Calculated properties

Within DFT-HSE06, Al on Si's site next to interstitial Cr in diamond cubic Si (Fd-3m) (charge 0, spin 5/2, about C3v symmetry, nucleus: Si with 4 Si at 2.35 to 2.36 Å, 4.56 Å from the atom with the most spin, mean of 3 alike) is found to have a net spin within the atom's Voronoi cell of 0.009 electrons, a s-projected spin magnetization within the atom's PAW sphere of 0.002 electrons, an integrated p spin density inside the atomic PAW sphere of 0.001 electrons and a d-orbital spin population in the atom's PAW sphere of 0.001 electrons.
Within r2SCAN on HSE06 geometries, a substitutional Fe impurity at the Si site in 4H-carborundum (P63mc, No. 186) (4H polytype, charge 0, spin 2, on the hexagonal site of Si, about Cs symmetry, nucleus: C with 3 Si at 1.86 Å and 1 Fe at 1.98 Å, 1.98 Å from the atom with the most spin) is found to have a net spin within the atom's Voronoi cell of 0.173 electrons.
Within PBEsol on HSE06 geometries, a substitutional Mo impurity at the Hf site in m-hafnium(IV) oxide (charge -3, spin 1/2, about C1 symmetry, nucleus: Hf with 7 O at 1.99 to 2.29 Å, 3.89 Å from the atom with the most spin) (remark: this charge is never the stable one) is found to have a net spin within the atom's Voronoi cell of 0.002 electrons.